Simulation summary

formula, system, theory, remark, result
aluminum nitride (AlN), "complex of Al-site Li and Al-site Ti, charge 0, spin 1/2, about Cs symmetry, nucleus: N with 4 Al at 1.89 to 1.90 Å, 2.89 Å from the atom with the most spin", r2SCAN on HSE06 geometries, in a test radical the isotropic part was over 25% off the all-electron value, isotropic ¹⁴N hfcc 4.43 MHz; nitrogen-14 anisotropic hyperfine parameter (A∥ − a)/2 2.71 MHz
zinc-blende boron nitride, "B-site Mn, charge -1, spin 5/2, about Td symmetry, nucleus: N with 4 B at 1.56 to 1.59 Å, 3.0 Å from the atom with the most spin, mean of 12 alike", HSE, -, isotropic ¹⁴N hfcc 0.41 MHz; nitrogen-14 anisotropic hyperfine parameter (A∥ − a)/2 0.22 MHz; e²Qq/h (¹⁴N) -0.20 MHz; EFG asymmetry (Vxx − Vyy)/Vzz 0.87; Voronoi spin population of the atom 0.007 electrons; site-projected net spin of s character (PAW sphere) 0.001 electrons
gallium nitride (GaN), "complex of Ga-site Ca and Ga-site Mg, charge -1, spin 1/2, about Cs symmetry, nucleus: N with 2 Ga at 1.93 Å, 1 Mg at 2.09 Å and 1 Ca at 2.23 Å, with the most spin", r2SCAN on HSE06 geometries, in a test radical the isotropic part was over 25% off the all-electron value, isotropic ¹⁴N hfcc 46.4 MHz; nitrogen-14 anisotropic hyperfine parameter (A∥ − a)/2 34.9 MHz